Simulation summary

We ran r2SCAN on PdBaBN (P4/nmm) and found that its ρ_calc is 6.74 g/cm^3, its ΔE vs. competing phases is 95 meV/atom, its cohesion energy is 5.16 eV per atom and its DOS(EF) is 0.14 per eV per atom. When Ta2Cu4La2Ba4O17 (P4/mmm) is calculated with r2SCAN, the ρ_calc is 7.48 g/cm^3, the ΔE vs. competing phases is 8 meV/atom, the cohesion energy is 5.88 eV per atom and the DOS(EF) is 0.07 per eV per atom. When Cd2SiO4 (Fddd) is calculated with r2SCAN, the ρ_calc is 6.01 g/cm^3, the ΔE vs. competing phases is -13 meV/atom and the cohesion energy is 4.67 eV per atom. When Ra2GeO4 (Cmce) is calculated with r2SCAN, the ρ_calc is 7.55 g/cm^3, the ΔE vs. competing phases is 47 meV/atom and the cohesion energy is 5.17 eV per atom.